DFT (PBEsol) gives the band of the Mo-Cl stretch of Cl bonded to Mo (mixed with the skeletal bend at Mo bonded to Cl and three O; one mode per cell) at the reacting site after the step O-SiMe3* + MoO2Cl2 → O-MoO2Cl* + SiMe3Cl (earlier: SiMe3(NMe2) binds at O-H and loses NMe2 as HNMe2) on α-cristobalite SiO2(101) with 4.9 single silanols per nm² (1.6 nm² cell) (remark: the product may have lower forms) a mean internuclear distance r of the bonds taking part in the stretch of 2.264 Å.